Calculated properties

[PBEsol] Pb2Cd2SnSe5 (R3m, rhombohedral): formation energy = -0.49 eV/atom